Computed values

We ran DFT-r2SCAN on an O atom (bonded to 3 In; 3.68 Å from the defect) at an O vacancy (charge 0; the missing O was bonded to 3 In; nearest metals In at 2.0 Å, In at 2.1 Å, In at 2.3 Å, In at 2.9 Å and Zn at 3.2 Å) in non-crystalline In–Ga–Zn oxide with [In]:[Ga]:[Zn] = 10:1:1 (remark: such values missed their lab check; a learned potential made the glass; it may ionize in a larger cell) and found that its nuclear quadrupole coupling constant C_Q of ¹⁷O is 3.81 MHz and its ηQ is 0.16.